Simulation summary

r2SCAN+rVV10 run on Ba4 I2 Se1 Si1 [P2/m] finished: D(EF) with spin-orbit interaction = 0.05 per eV per atom
r2SCAN meta-GGA run on Ba2 Ga4 Pt3 Zn1 [P4̄m2] finished: D(EF) with spin-orbit interaction = 0.51 per eV per atom
r2SCAN meta-GGA run on Ga1 Hf1 Pd6 [P4/mmm] finished: D(EF) with spin-orbit interaction = 0.31 per eV per atom
r2SCAN meta-GGA run on Al1 B2 Ir5 Zr2 [P4/mbm] finished: D(EF) with spin-orbit interaction = 0.32 per eV per atom, cohesion energy calculated with SO coupling = 6.79 eV per atom
r2SCAN meta-GGA run on Ag1 Au1 Ca1 Zn2 [Imm2] finished: D(EF) with spin-orbit interaction = 0.35 per eV per atom
r2SCAN meta-GGA run on As4 Pd3 Pt1 Sr2 [P4̄m2] finished: D(EF) with spin-orbit interaction = 0.48 per eV per atom
r2SCAN+rVV10 run on Mg6 Sb5 [R3̄c] finished: D(EF) with spin-orbit interaction = 0.53 per eV per atom
r2SCAN meta-GGA run on C1 Mn1 Sc2 Sn1 [P4/mmm] finished: D(EF) with spin-orbit interaction = 0.18 per eV per atom